According to r²SCAN+rVV10, a sheet of TeAsCl in P63mc, hexagonal (1-layer) (remark: doubtful) has an ionization potential of 7.26 eV.

At the r²SCAN level, a (10-10)-oriented Al3PAs2 surface in P63mc, hexagonal (film 3.4 angstroms in thickness) shows an ionization potential of 5.92 eV.

According to GGA-PBEsol, a (100)-oriented ordered HgSe0.5Te0.5 surface in P-4m2, tetragonal (film 6.7 angstroms in thickness) has an ionization potential of 4.97 eV.

According to DFT-LDA, a (010)-oriented KCN surface in Cc, monoclinic (film 6.5 angstroms in thickness) has an ionization potential of 5.98 eV.